the gas-phase reaction Zr(N(CH3)2)4 + SiH3NHSiH3 → Zr(N(SiH3)2)(N(CH3)2)3 + HN(CH3)2 (second reactant: a molecular model of an imide bridge; surface modeled: silicon nitride) was studied in ωB97M-V//ωB97X-D3(BJ) (remark: not checked against measurements), where its Gibbs free energy of the products relative to the reactants at 200 °C and 1 bar equals -28.2 kJ mol⁻¹, its Gibbs free energy of the products relative to the reactants at 300 °C and 1 bar equals -27.9 kJ mol⁻¹ and its Gibbs free energy of the products relative to the reactants at 400 °C and 1 bar equals -27.7 kJ mol⁻¹.

the gas-phase protolysis Rh(Me-amd)(CO)2 + HCl → RhCl(CO)2 + HMe-amd (HMe-amd: N,N'-dimethylacetamidine, Me-amd: N,N'-dimethylacetamidinate) was studied in ωB97M-V//ωB97X-D3(BJ) (remark: this method missed its lab check on transition metals' reaction enthalpies), where its Gibbs free energy of the products relative to the reactants at 200 °C and 1 bar equals 18.2 kJ mol⁻¹, its Gibbs free energy of the products relative to the reactants at 300 °C and 1 bar equals 12.1 kJ mol⁻¹ and its Gibbs free energy of the products relative to the reactants at 400 °C and 1 bar equals 6.0 kJ mol⁻¹.